Computed values

Crystal  Functional  Remark  Minimum energy thermochemically required for the reaction at 0 K [eV]
dissociative attachment of an electron to an isolated Nb(SH) molecule yielding SH⁻ and atomic Nb  CCSD(T)//ωB97X-D3(BJ)  not checked against measurements  1.32
dissociative electron ionisation of an isolated ZnClBr molecule into ZnCl⁺, atomic bromine and 2 outgoing electrons  ωB97M-V//ωB97X-D3(BJ)  not checked against measurements  12.68
Br atom elimination from ZnClBr upon gas-phase electron capture to leave the ZnCl⁻ anion  PBE0-D3(BJ)//ωB97X-D3(BJ)  not checked against measurements  1.76
the gas-phase ion-pair formation e⁻ + Ge(CF3) → Ge⁺ + CF3⁻ + e⁻  B2GP-PLYP-D3(BJ)//ωB97X-D3(BJ)  not checked against measurements  8.60